* Ti4PdPt3Sn2Si2 (space group Cmm2): PBE0 (remark: doubtful: it includes the strain energy of another functional's geometry) formation energy referenced to the P-43m phases of Ti4PdPt3Sn4 and Ti4PdPt3Si4 27.04 meV/atom